At the HSE06 level, a Ga–Zn defect pair (Ga(Al)–Zn(Al)) in AlN (charge 0, spin 1/2, about Cs symmetry, nucleus: N with 4 Al at 1.89 to 1.90 Å, 2.92 Å from the atom with the most spin, mean of 2 alike) shows a ¹⁴N A-tensor eigenvalue of smallest magnitude of 0.04 MHz, a nitrogen-14 hyperfine interaction tensor eigenvalue with the middle absolute value of 0.07 MHz, a largest-magnitude principal component of the nitrogen-14 hyperfine interaction of 7.51 MHz and a core-polarization correction to the ¹⁴N Fermi-contact hyperfine coupling of -2.37 MHz. According to HSE06, a C–vacancy defect pair (C(B)–V(B)) in zinc blende BN (charge 0, spin 1, about Cs symmetry, nucleus: N with 3 B at 1.51 to 1.52 Å, with the most spin) has a ¹⁴N A-tensor eigenvalue of smallest magnitude of 10.8 MHz, a nitrogen-14 hyperfine interaction tensor eigenvalue with the middle absolute value of 11.2 MHz, a largest-magnitude principal component of the nitrogen-14 hyperfine interaction of 54.7 MHz and a core-polarization correction to the ¹⁴N Fermi-contact hyperfine coupling of -14.5 MHz.